DFT results

Task: estimate the PBEsol on r2SCAN geometries result for 1/2[1-10](111) slip in zinc selenide (ZnSe) (F-43m, no. 216) (in the shuffle set, under 3% tensile strain along the plane's normal, counting the work against that constant stress) (remark: not checked against measurements).
Answer: unstable SFE with both in-plane and out-of-plane relaxation 741 mJ/m²

Task: estimate the HSE06 on r2SCAN geometries result for 1/2[1-10](111) slip in gallium arsenide (GaAs) (F-43m, no. 216) (in the shuffle set, under 3% compressive strain along the plane's normal, counting the work against that constant stress) (remark: not checked against measurements).
Answer: γ_usf with in-plane atomic positions held fixed and relaxation along the plane normal 1361 mJ/m²

Task: estimate the LDA on r2SCAN geometries result for 1/2[1-10](110) slip in indium arsenide (InAs) (F-43m, no. 216) (remark: not checked against measurements).
Answer: unstable SFE with both in-plane and out-of-plane relaxation 1005 mJ/m²

Q: What does PBEsol on r2SCAN geometries give for 1/2[11-1](112) slip in tantalum trialuminide (TaAl3) (I4/mmm, no. 139) (between atomic planes 2.29 Å apart) (remark: not checked against measurements)?
A: The γ_usf with in-plane atomic positions held fixed and relaxation along the plane normal is 1779 mJ/m².